Computed values

Calculations on the gas-phase abstraction Ir(EtCp)(cod) + H → Ir(cyclo[C(CHCH3)CHCHCHCH])(cod) + H2 (cod: 1,5-cyclooctadiene) with ωB97X-D3(BJ) yield a reaction entropy at 298 K and 1 bar of 28.0 J/(mol K) and a zero-point contribution to the reaction enthalpy of -11.4 kJ/mol.
With r2SCAN+rVV10, we obtain for SiH₂I₂ on freestanding 1L-MoS₂ (coverage 0.72 per nm², intact) a shortest nonbonded distance from adsorbate I to surface S of 3.88 Å, a largest change in I-Si bond length on adsorption of 0.003 Å and a largest change in Si-H bond length on adsorption of 0.002 Å.
With r2SCAN on HSE06 geometries, we obtain for Zr-site Fe in monoclinic zirconium oxide in P2₁/c (charge 0, spin 2, about C1 symmetry, nucleus: O with 3 Zr at 2.10 to 2.20 Å and 1 Fe at 2.31 Å, 2.31 Å from the atom with the most spin) (remark: the ground state is unsure) a quadrupole coupling eQVzz/h of ¹⁷O of -1.37 MHz and a net spin on the atom (in its Voronoi cell) of 0.059 electrons.
With LAK on r2SCAN geometries, we obtain for an In atom (bonded to 6 O; 3.70 Å from the defect) at an O vacancy holding one H (charge +1; as H on metal; the missing O was bonded to 2 In and 1 Zn; nearest metals In at 1.9 Å, Zn at 2.3 Å, In at 2.6 Å, Ga at 2.9 Å and Ga at 3.3 Å) in amorphous In-Ga-Zn oxide (In:Ga:Zn = 3:2:1) (remark: such values missed their lab check, which had only other elements; a learned potential made the glass; includes a lasting rearrangement of the glass; the sign means little, as η is near 1) a quadrupole coupling C_Q of ¹¹⁵In of -157 MHz.
With ωB97M-V/SMD//B3LYP-D4, we obtain for aqueous Si-O scission with OH⁻ as the etching species (Si(OH)₃-OSi(OH)₃ cluster for SiO₂) (no further explicit waters, etchant at 1 mol/L, associative path) (remark: this method missed its lab check; the change with temperature is unreliable; with so few waters the separated reactants lie too high, so the etchant seems too reactive) a Gibbs energy barrier at 80 °C (largest rise from the reactants or any minimum reached first) of 39.2 kJ/mol and a log10 of the Eyring rate per bond in s⁻¹ (80 °C, 1 mol/L of etchant) of 7.1.
With DFT-PBEsol, we obtain for the band of the bend of CH bonded to two C (the 5th highest in wavenumber of 8 such; 2 modes per cell) at the reacting site after the step aniline → NHPh* + H* (aniline dissociates at a bond to H) on pristine Cu(111) (0.9 nm² cell) (remark: such values missed their lab check in r2SCAN+rVV10; the product may have lower forms) a harmonic wavenumber (intensity-weighted mean) of 925 cm-1.
With optB88-vdW//rev-vdW-DF2, we obtain for an adlayer of SiCl on Ir(111) (1.03 nm² cell) (remark: at best metastable in rev-vdW-DF2) a mean formation energy per adsorbate (10.7 per nm², against SiH4(g), HCl(g) and H2(g)) of -2.05 eV.
Calculations on a surface Ga atom (bonded to 4 O, and to N of the adsorbate; 1.9 Å below the adsorbate-free surface's top heavy atom) beside intact adsorbed SiH(NMe2)3 on clean a-InGaZnO₄ slab (coverage 0.86 per nm²) with r2SCAN on r2SCAN+rVV10 geometries (remark: one small patch, and a learned potential made the glass; at best metastable, as a reacted form is lower; a bond of the surface opens) yield a Bader charge of Ga (ground state) of 1.84 e and a Bader charge of Ga (with the core hole, counting its charge) of 2.21 e.
With DFT-r2SCAN, we obtain for tetragonal tin monophosphide in I4mm (remark: not checked against measurements) a squared Drude plasma energy (along a) of 78.0 eV² and a squared Drude plasma energy (along c) of 8.30 eV².
With scalar-relativistic r2SCAN, we obtain for a pair of neutral He and Cu atoms in vacuum (lowest electronic state found, positive if the Cu end is positive) a dipole moment (0.25 Å apart) of -0.70 D, a dipole moment (0.3 Å apart) of -0.77 D, a dipole moment (0.35 Å apart) of -0.84 D, a dipole moment (0.4 Å apart) of -0.91 D, a dipole moment (0.45 Å apart) of -0.99 D and a dipole moment (0.5 Å apart) of -1.10 D.
With rev-vdW-DF2//r2SCAN+rVV10, we obtain for the etch step (*Si)2(*SiF)Si• + IF5(g) → (*Si)2(*SiF)SiF + IF4(g) (the dangling bond taking F from IF5) on Si(100)-(2×1):F with one F on each dimer atom (1.18 nm² cell) (remark: not checked against measurements) an adsorption energy before reaction (negative if bound) of -0.46 eV, a reaction energy (from the separated reactants to the separated products) of -1.87 eV, a reaction energy (from the separated reactants to the adsorbed products, before desorption) of -1.97 eV and a desorption energy of the gaseous product of 0.10 eV.
Calculations on the molecular O₂ interstitial defect in amorphous InGaO (In/Ga = 3/1) (charge -1, as a superoxide ion, with O bonded to In at 2.28 Å, and O bonded to Ga at 2.20 Å, In at 2.28 Å) with DFT-r2SCAN (remark: a learned potential made the glass) yield a O-O bond length of 1.324 Å, a highest harmonic wavenumber of the defect's atoms, with the host held of 1169 cm-1 and a mean Bader charge of that O of -0.41 e.
Calculations on an O atom (bonded to 1 Ga and 2 Zn at 1.81 to 1.93 Å) in amorphous Ga-Zn oxide (Ga:Zn = 1:1) (defect-free, quenched sample 1) with DFT-r2SCAN (remark: such values missed their lab check; a learned potential made the glass) yield a quadrupole coupling C_Q of ¹⁷O of 4.80 MHz and a field-gradient asymmetry η of 0.20.
With r2SCAN+rVV10, we obtain for an Cd atom adsorbed on free-standing graphene containing a divacancy with 4 N-for-C substitutions around its edge (where it lands) a Bader charge of Cd of 1.10 e, a Hirshfeld moment of Cd of 0.00 μB, a net spin moment of 0 μB and a shortest Cd-N distance of 2.18 Å.
Calculations on an O atom (bonded to 1 In and 2 Ga; 2.66 Å from the defect) at interstitial H (charge +1; as a hydroxyl; nearest metals Ga at 2.4 Å, Ga at 2.5 Å, Ga at 2.5 Å, Ga at 2.7 Å and In at 3.2 Å) in amorphous In-Ga-Zn-O (In:Ga:Zn = 1:3:2) with DFT-r2SCAN (remark: such values missed their lab check; a learned potential made the glass) yield a quadrupole coupling C_Q of ¹⁷O of 5.42 MHz and a field-gradient asymmetry η of 0.59.
Calculations on the removal of one surface atom as H2O(g) on initially bare α-quartz SiO2(0001), closed by siloxane bridges, after adsorbing 2.8 HBr per nm² (1.44 nm² cell) with HSE06//r2SCAN+rVV10 (remark: not checked against measurements; a rebuilt layer, which a real surface needn't reach; an upper bound) yield a removal energy (at the easiest site found, with any ligands taken from the surface) of 2.60 eV.